pristine α-Al₂O₃(0001), surface Al atom (bonded to 3 O, and to N of the adsorbate; 0.5 Å above the adsorbate-free surface's top heavy atom) beside the adsorbed product of the step SiMe2(NMe2)2 → SiMe2(NMe2)* + NMe2*, areal coverage of 0.73 per square nanometer | r2SCAN on r2SCAN+rVV10 geometries (remark: the product may have lower forms) | Al Bader charge (ground state) 2.47 e | final-state Bader charge of Al, including the core-hole charge 2.94 e